Formula & Symmetry & Case & Method & Remark & Result \\
\hline
chromium gallium carbide & R$\bar{3}$m & (11$\bar{2}$0)-oriented surface, 5.7 Å film & r2SCAN meta-GGA & doubtful & work function Φ 4.37 eV \\
Ca$_2$MnSe$_4$Sn & P2/m & neutral v$_{\mathrm{Se}}$ (next to 3 Ca, 1 Mn and 2 Sn), 32-atom cell & HSE06 hybrid DFT & - & average outward displacement of the defect's nearest neighbors -0.045 Å; largest atomic shift in the host crystal 0.390 Å \\
MoN$_4$TaW$_2$ & P$\bar{6}$m2 & (11$\bar{2}$0)-oriented surface, 7.1 Å film & HSE06 hybrid DFT & - & work function Φ 4.27 eV \\
C$_2$Hf$_2$Ti & C2/m & - & r2SCAN meta-GGA & - & calculated E$_{gap}$ 0.00 eV \\
dinickel germanide & P6$_3$/mmc & Pt$_{\mathrm{Ni}}$ (14-fold site), 1 in 24 & BLYP & doubtful: it includes the strain energy of another functional's geometry & substitution energy E$_{sub}$ 0.04 eV \\
CaAl2O4 & P21/m & Ce substituting for Ca, 1 in 4 & HSE06 hybrid DFT & - & calculated maximum bandgap in the neighbourhood of the Fermi energy 3.110 eV; calculated energy separation between the highest filled and lowest empty states 0.660 eV; net magnetic moment of the simulation cell (spin only) 2 μ_B; largest local magnetic moment (spin contribution) 1.076 μ_B \\
scandium monoantimonide & P6$_3$/mmc & - & r2SCAN meta-GGA & - & lattice constant a 4.160 Å; unit cell dimension c 13.73 Å; crystallographic density D$_x$ 5.384 g/cm³; mean NN distance 2.942 Å; minimum atomic pair distance r$_{min}$ 2.932 Å \\
La2CrAl3 & P63/mmc & - & N12 & - & magnetic moment 0.44 Bohr magnetons per atom \\
AsSc$_4$Se$_4$ & I4/m & (110)-oriented surface, 6.0 Å film & GGA-PBEsol & - & work function Φ 3.85 eV \\
AsGa$_2$In$_2$Sb$_3$ & Pm & - & PBEsol0 & - & calculated energy separation between the highest filled and lowest empty states 0.057 eV \\
ScIn2AlN4 & R-3m & neutral Al-on-In antisite, 32-atom cell, from the pure elements & vdW-DF & doubtful: it includes the strain energy of another functional's geometry & ΔE$_f$ -3.19 eV \\
RhTa & P4/mmm & (101)-oriented surface, 4.6 Å film & r²SCAN+SOC & - & γ$_{surf}$ 2.29 J/m² \\
gallium(II) oxide & Immm & (010)-oriented surface, 4.0 Å film & r²SCAN+D3(BJ) & - & conduction band minimum below the vacuum level 2.72 eV \\
AlLa$_3$S$_7$Ti & P6$_3$ & - & HSE06 hybrid DFT & - & DOS within ~0.4 eV of E$_F$ 0.043 states/eV per atom; spin polarization near E$_F$ 99.84 %; largest local magnetic moment (spin contribution) 1.414 μ_B \\
Ir$_3$Zn$_2$ & R$\bar{3}$m & (10$\bar{1}$1)-oriented surface, 4.7 Å film & HSE06 hybrid DFT & - & DOS within ~0.2 eV of E$_F$ 0.625 states/eV per atom \\
MgYPd & P-62m & (10-10) surface, 6.4 Å film & r2SCAN meta-GGA & - & γ$_{surf}$ 1.23 J/m² \\